Computed values

r2SCAN+rVV10 run on Br2Cu2O4Yb3 in No. 139 finished: volume per atom = 15.6 A^3/atom
DFT-r2SCAN run on Na4AuTl in Fmmm finished: reflectivity (450 nm) = 70 %, reflectivity (550 nm) = 75 %, reflectivity (633 nm) = 72 %, reflectivity (650 nm) = 70 %